Calculated properties

## hafnium nitride Hf₆N (R3̄)
r2SCAN results
formation energy: -0.61 eV/atom